Calculated properties

Calculations on cubic BN (F-43m) doped with Si on 3.12% of the N sites (2.7×10²¹ cm⁻³) (neutral dopants in a periodic supercell, lattice constants fixed at the undoped r2SCAN values, 3m site symmetry, without SOC) with r2SCAN (remark: not checked against measurements; another form is close in energy, and other methods may prefer it) yield a magnetic moment per dopant of 1 μB, a magnetic moment on Si of 0.21 μB and a magnetic moment on Si's neighbors of 0.29 μB.
Calculations on rhombohedral (R3m) InGaZnO4 in which 4% of the Zn is replaced by W ([W] = 4.9×10²⁰ cm⁻³) (Ga–Zn layer-segregated crystal, periodically repeated neutral dopant, fixed undoped r2SCAN cell, 3m-symmetric site, no spin–orbit coupling) with TASK on r2SCAN geometries (remark: not checked against measurements) yield a magnetic moment per dopant of 2.03 μB, a magnetic moment on W of 1.64 μB and a magnetic moment on W's neighbors of 0.02 μB.
With TASK on r2SCAN geometries, we obtain for Be-doped 3C-SiC (F-43m) with 6.25% of the Si sites substituted (3.0×10²¹ cm⁻³) (neutral dopants in a periodic supercell, lattice constants fixed at the undoped r2SCAN values, -43m site symmetry, without SOC) (remark: not checked against measurements; another form is close in energy, and other methods may prefer it) a magnetic moment per dopant of 0.40 μB, a magnetic moment on Be of 0.02 μB and a magnetic moment on Be's neighbors of 0.16 μB.
With TASK on r2SCAN geometries, we obtain for Zn-doped 3C-SiC (F-43m) with 3.12% of the Si sites substituted (1.5×10²¹ cm⁻³) (regularly spaced neutral dopants, constrained to the pristine r2SCAN cell, no SO coupling) (remark: not checked against measurements; its carriers are neither clearly free nor bound) a magnetic moment per dopant of 2 μB, a magnetic moment on Zn of 0.18 μB and a magnetic moment on Zn's neighbors of 0.68 μB.
Calculations on hexagonal 2H-MoSe2 (P63/mmc) with Mo sites 4.17% occupied by Sn (6.7×10²⁰ dopants/cm³) (bulk layered material, ordered neutral dopants, lattice constants fixed at pristine r2SCAN+rVV10 values, SOC neglected) with LAK on r2SCAN+rVV10 geometries (remark: not checked against measurements) yield a magnetic moment per dopant of 2 μB, a magnetic moment on Sn of 0.01 μB and a magnetic moment on Sn's neighbors of 0.02 μB.
With LAK on r2SCAN+rVV10 geometries, we obtain for Re-doped 2H-MoTe2 (P63/mmc, 12.5% of Mo sites substituted, 1.6×10²¹ cm⁻³) (no SOC, bulk layered, periodic neutral dopants at the undoped r2SCAN+rVV10 lattice constants, mm2 site) (remark: not checked against measurements; another form is close in energy, and other methods may prefer it) a magnetic moment per dopant of 1 μB, a magnetic moment on Re of 0.58 μB and a magnetic moment on Re's neighbors of -0.08 μB.
With r2SCAN, we obtain for 4H-SiC (P63mc) with a substitutional V concentration of 1.3×10²¹/cm³ (2.78% of C lattice sites) (neutral dopants in a periodic supercell, hexagonal site with 4 Si neighbours, lattice fixed at the undoped host's r2SCAN values, site symmetry m, without spin-orbit coupling) (remark: not checked against measurements; another form is close in energy, and other methods may prefer it) a magnetic moment per dopant of 1 μB, a magnetic moment on V of 0.80 μB and a magnetic moment on V's neighbors of -0.02 μB.
With TASK on r2SCAN geometries, we obtain for GaAs (F-43m) with Pb on 3.12% of the Ga sites (6.9×10²⁰ cm⁻³) (periodic array of neutral dopants, at the undoped r2SCAN lattice, no spin-orbit coupling) (remark: not checked against measurements) a magnetic moment per dopant of 0.85 μB, a magnetic moment on Pb of 0.13 μB and a magnetic moment on Pb's neighbors of 0.35 μB.